Computed values

crystal; space group; method; remark; result
SrSe2; I4/mcm; r2SCAN with spin–orbit coupling; The undoped crystal's own electrons and holes change the coefficient by 10 μV/K or more up to 10¹⁸ per cm³ at 900 K, and the second set's often at heavier doping and lower temperature too. Those values hang on the gap, and on giving electrons and holes the same relaxation time. r2SCAN usually makes a gap too narrow. HSE06 gives these bands a gap of 1.47 eV; "undoped Seebeck coefficient with scattering by density of states (600 K) 619 μV/K; undoped Seebeck coefficient with scattering by density of states (900 K) 438 μV/K"
2H-tungsten(IV) sulfide; -; r2SCAN with spin–orbit coupling; The undoped crystal's own electrons and holes change the coefficient by 10 μV/K or more up to 10¹⁸ per cm³ at 900 K, and the second set's often at heavier doping and lower temperature too. Those values hang on the gap, and on giving electrons and holes the same relaxation time. r2SCAN usually makes a gap too narrow. HSE06 gives these bands a gap of 1.51 eV; "undoped Seebeck coefficient with scattering by density of states (600 K) 668 μV/K; undoped Seebeck coefficient with scattering by density of states (900 K) 486 μV/K"
InGa₂AlS₆; C2/c; r2SCAN with spin–orbit coupling; -; undoped Seebeck coefficient with scattering by density of states (900 K) -931 μV/K
Ag₂TeS₃; Cc; r2SCAN with spin–orbit coupling; -; undoped Seebeck coefficient with scattering by density of states (900 K) -686 μV/K
MgGeAs2; I-42d; r2SCAN with spin–orbit coupling; -; "undoped Seebeck coefficient with scattering by density of states (600 K) -937 μV/K; undoped Seebeck coefficient with scattering by density of states (900 K) -605 μV/K"
ZnGeAsP; Cc; r2SCAN with spin–orbit coupling; -; "undoped Seebeck coefficient with scattering by density of states (600 K) -182 μV/K; undoped Seebeck coefficient with scattering by density of states (900 K) -103 μV/K"
tetragonal AISe; -; HSE06 with spin–orbit coupling; -; "undoped Seebeck coefficient with scattering by density of states (600 K) -756 μV/K; undoped Seebeck coefficient with scattering by density of states (900 K) -499 μV/K"
LiBaGe₂; Pnma; r2SCAN with spin–orbit coupling; The undoped crystal's own electrons and holes change the coefficient by 10 μV/K or more up to 10²¹ per cm³ at 300 K, up to 10²¹ at 600 K and up to 10²¹ at 900 K, and the second set's often at heavier doping and lower temperature too. Those values hang on the overlap, and on giving electrons and holes the same relaxation time. r2SCAN can close a real gap. HSE06 gives these bands no gap; "undoped Seebeck coefficient with scattering by density of states (300 K) 17 μV/K; undoped Seebeck coefficient with scattering by density of states (600 K) 20 μV/K; undoped Seebeck coefficient with scattering by density of states (900 K) 17 μV/K"